Calculated properties

We ran PBE+D3(BJ) on PtTe [R$\bar{3}$m] ((0001) biaxial strain, ε = -2%) and found that its strain perpendicular to the (0001) plane is 2.696 %. We ran PBE+D3(BJ) on TaMo$_{3}$S$_{8}$ [P$\bar{6}$m2] ((0001) biaxial strain, ε = -1.5%) and found that its strain perpendicular to the (0001) plane is 0.469 %. When 3R beta-diindium triselenide ((0001) biaxial strain, ε = -1.5%) is calculated with PBE+D3(BJ), the strain perpendicular to the (0001) plane is 1.525 %. We ran PBEsol on GaBP$_{2}$ [P3m1] ((0001) biaxial strain, ε = -0.8%) and found that its strain perpendicular to the (0001) plane is 0.212 %. When CdCl2-type cobalt(II) chloride ((0001) biaxial strain, ε = -1.5%) is calculated with rev-vdW-DF2, the strain perpendicular to the (0001) plane is 0.963 %. We ran r2SCAN+D3(BJ) on AlB3N2P2 [P3m1] (+1.2% biaxial strain in the (0001) plane) and found that its strain perpendicular to the (0001) plane is -0.103 %. We ran r2SCAN on ZrTaNb$_{2}$N$_{4}$ [P3m1] ((0001) biaxial strain, ε = +2.4%) and found that its strain perpendicular to the (0001) plane is -1.149 %. We ran PBE on MgCd$_{5}$S$_{3}$Se$_{3}$ [P3m1] ((0001) biaxial strain, ε = -1.5%) and found that its strain perpendicular to the (0001) plane is 1.279 %. When CoNi$_{3}$Si$_{4}$ [R3] ((0001) biaxial strain, ε = -1.5%) is calculated with PBEsol, the strain perpendicular to the (0001) plane is 1.416 %. When C [R-3m] (-2% biaxial strain in the (0001) plane) is calculated with rev-vdW-DF2, the strain perpendicular to the (0001) plane is -0.544 %. When RbCd$_{4}$As$_{3}$ [R$\bar{3}$m] ((0001) biaxial strain, ε = +1%) is calculated with PBE, the strain perpendicular to the (0001) plane is -0.713 %. We ran PBEsol on AgAl [P$\bar{6}$m2] ((0001) biaxial strain, ε = +1%) and found that its strain perpendicular to the (0001) plane is -0.944 %. We ran PBE on Mg$_{2}$Pt$_{2}$TlHgSi$_{2}$ [P3m1] ((0001) biaxial strain, ε = +2.4%) and found that its strain perpendicular to the (0001) plane is -2.228 %. We ran PBE on strontium nitride chloride [R$\bar{3}$m] ((0001) biaxial strain, ε = -1.5%) and found that its strain perpendicular to the (0001) plane is 0.862 %. We ran PBE on RbPb$_{2}$PBr$_{2}$ [P$\bar{6}$m2] ((0001) biaxial strain, ε = +2%) and found that its strain perpendicular to the (0001) plane is -1.261 %. When InAlO$_{3}$ [R3] ((0001) biaxial strain, ε = +2.25%) is calculated with PBEsol, the strain perpendicular to the (0001) plane is -1.261 %.